Simulation summary

Compound & Symmetry & Case & Method & Remark & Result \\
\hline
rutile SnO$_{2}$ & No. 136 & Zn-F pair (Zn$_\text{Sn}$–F$_\text{O}$) & hybrid DFT (HSE06) & shallow levels aren't counted & max. stable charge state 1 e; q$_{min}$ (most negative stable charge) -1 e \\
Zn2OS & I-42d & (001) surface, ending in half a plane of Zn over OS, from the bulk band edges & DFT (r2SCAN) & - & IP 5.71 eV \\
cubic Sc$_{2}$O$_{3}$ & - & W in an interstitial position (W$_\text{i}$) & DD-RSH-CAM & further charges may be stable & ZPL position for hole capture by a center of charge +2 3.89 eV; relaxation energy E$_{rel}$ (hole capture, initial charge +2) 0.89 eV; mean energy of the phonons coupled to hole capture by a centre of charge +2 75 meV; lower bound on the electron–phonon coupling strength (Huang–Rhys S) for hole capture at defect charge +2 11.9; classical barrier for nonradiative hole capture in charge state +2 2.51 eV; luminescence band maximum for radiative capture of a hole by the defect with charge +2 2.99 eV \\
Au$_{2}$Mg$_{3}$Sc(001) slab & No. 26 & top layer Mg, then Sc and, on the other side, top layer Mg, then Au & DFT (r2SCAN) & - & surface energy γ̄ (mean of top and bottom surfaces) 1.05 J m⁻²; mean direction-averaged surface stress (tensile positive) 0.8 N/m \\
schiavinatoite (NbBO$_{4}$) & - & (112) facet, top layer O, then O and NbB, from the bulk band edges & DFT (r2SCAN) & - & IP 8.03 eV \\
PdSiS$_{3}$(100) slab & No. 12 & top layer S, then S and Pd & r2SCAN+rVV10 & - & outward shift δz of outer S atoms with respect to mid-slab 0.01 Å \\
Ga$_{2}$CuNb(111) slab & No. 123 & top layer Ga2CuNb, then Ga2CuNb & DFT (r2SCAN) & - & outward shift δz of outer Ga atoms with respect to mid-slab 0.21 Å; outward shift δz of outer Nb atoms with respect to mid-slab -0.15 Å; outward shift δz of outer Cu atoms with respect to mid-slab 0.06 Å \\
hexagonal La$_{2}$O$_{3}$ & - & migration of the Sn interstitial, charge state 0 & hybrid DFT (HSE06) & - & migration energy for two-dimensional diffusion in the (0 0 1) plane 0.61 eV \\
tetragonal YNbO4 & I41/a & Y vacancy, in the growth that favours it most & r2SCAN with HSE06 band edges & further charges may be stable & formation energy in the +2 charge state with the Fermi level at the valence band maximum 3.67 eV; formation energy in the +1 charge state with the Fermi level at the valence band maximum 4.90 eV; formation energy in the 0 charge state with the Fermi level at the valence band maximum 6.25 eV; formation energy in the -1 charge state with the Fermi level at the valence band maximum 7.45 eV; formation energy in the -2 charge state with the Fermi level at the valence band maximum 8.73 eV; formation energy in the -3 charge state with the Fermi level at the valence band maximum 10.03 eV \\
Ca4Bi2O9 & P-3c1 & - & DFT (r2SCAN) & - & formation energy -2.25 eV per atom \\
KNaS & Pnma & Na vacancy, in the growth that favours it most & r2SCAN with HSE06 band edges & further charges may be stable & defect formation energy with E$_{F}$ halfway between the VBM and CBM 0.13 eV \\
murashkoite (FeP) & - & (011) facet, top layer P, then Fe & DFT (r2SCAN) & - & atom-projected moment m of the Fe atoms closest to the surface 2.03 Bohr magnetons \\
ZnTe & F-43m & Al on Zn's site next to Cl on Te's site & hybrid DFT (HSE06) & the host may rearrange around Al_Zn–Cl_Te(0); Al_Zn–Cl_Te can rearrange into a lower defect & trap level E$_{t}$ − E$_{v}$ (0/2+) 1.35 eV; trap depth E$_{c}$ − E$_{t}$ (0/2+) 0.88 eV \\
Bi2Te3 & C2/m & I on Te's site, site 4i at 0.43 0 0.14 & r2SCAN+rVV10 with HSE06 band edges & - & trap level E$_{t}$ − E$_{v}$ (0/+) 0.54 eV; trap depth E$_{c}$ − E$_{t}$ (0/+) 0.00 eV \\
AuLiF$_{4}$ & No. 15 & O dopant on a F site (O$_\text{F}$), Wyckoff position 8f (0.11, 0.1, 0.68) & r2SCAN with HSE06 band edges & - & ZPL position for hole capture by a center of charge -1 3.57 eV; relaxation energy E$_{rel}$ (hole capture, initial charge -1) 0.69 eV; mean energy of the phonons coupled to hole capture by a centre of charge -1 54 meV; lower bound on the electron–phonon coupling strength (Huang–Rhys S) for hole capture at defect charge -1 12.7; classical barrier for nonradiative hole capture in charge state -1 3.02 eV; luminescence band maximum for radiative capture of a hole by the defect with charge -1 2.88 eV \\
SrZn2N2 & P-3m1 & (10-11) surface, ending in Zn over N & DFT (r2SCAN) & - & outward shift δz of outer Zn atoms with respect to mid-slab -0.36 Å \\